Simulation summary

Compound, Symmetry, Case, Method, Remark, Result
K2Cu2Se3O9, "P21/c, monoclinic", -, r2SCAN+U, -, ΔHf -1.21 eV/atom
AlDyB4, "P6/mmm, hexagonal", -, r²SCAN, 4f moments left out, net magnetic moment μ 0.00 μ_B/atom
MoV3O6, "R3, rhombohedral", -, r2SCAN+U, -, volume 10.6 Å³/atom
Al4Fe3Si, "P4/mmm, tetragonal", -, r²SCAN, -, ΔHf -0.23 eV/atom
Sn2O, "Imma, orthorhombic", -, r²SCAN, -, crystal density 4.21 g/cm^3; E_hull (compound itself excluded from the hull) 380 meV per atom; cohesive energy of the solid 3.68 eV/atom; electronic density of states at the Fermi level N(EF) 0.01 per eV per atom
WTe, "P63/m, hexagonal", -, r2SCAN+rVV10, -, volume 27.3 Å³/atom
Be4GeSiSe4, "R3m, rhombohedral", temperature: 300, r²SCAN, -, κL along c at 300 K (r2SCAN-BTE) 39.78 W/mK; r2SCAN isotope effect P = (κ_pure − κ_nat)/κ_nat on the lattice thermal conductivity at 300 K 39.5 %
C8H8BNF2, "P21, monoclinic", -, r2SCAN+D4, -, net magnetic moment μ 0.00 μ_B/atom